Computed values

C_O+H near the a-SiO₂/a-InGaZnO₄ interface (model 2), z = 6.6 Å into amorphous InGaZnO₄, with z = 0 at interface 1 | HISS (remark: one site in one model; includes a wider rearrangement of the stack; an unsure charge correction; the passivant doesn't stay bonded at the defect; its depth differs with its charge; not checked against measurements) | ΔE of the passivation reaction with H₂ molecules as reference, EF = midgap of a-InGaZnO₄ (ΔE < 0 exothermic): -1.94 eV
Ti in place of Cu at a Σ5 symmetric tilt grain boundary in FCC Cu (boundary plane (310), tilt axis [001]), boundary decorated with one Ti atom per 0.20 nm², elongated along its normal at 0 K with the cross-section held fixed, bicrystal cell of 40 sites, smallest width 3.6 Å, interboundary distance 12 Å | DFT (r2SCAN) (remark: not checked against measurements; usually a few % past an instability) | peak normal stress σ_max in an ab initio tensile test: 20.3 GPa
reaction Al(CH3)* → Al* + CH3* on Al-terminated γ-TiAl(110) precovered with 11.0 C per nm², periodic surface cell of 1.37 square nanometres | r²SCAN+rVV10//rev-vdW-DF2 (remark: the same calculation in rev-vdW-DF2 missed its lab check on clean surfaces' barriers; the layer has a lower arrangement that the search missed; the saddle has no imaginary mode on a rigid slab; the surface itself rearranges; counts from the reactant's rearranged layer; may include a further rebuilding of the surface; the slab's lower magnetic state isn't used) | ETS(covered) − ETS(clean), both relative to the gas phase: -0.82 eV
orthorhombic antipolar ZrO₂ (space group No. 61, Pbca) containing strontium on 3.12% and tungsten on 3.12% of its cation sites, stress-free, Zr₃₀SrWO₆₄ SQS supercell, one configuration | DFT-PBEsol (remark: not checked against measurements) | relative energy (polar Pca2_1 phase = 0): -13.1 meV per formula unit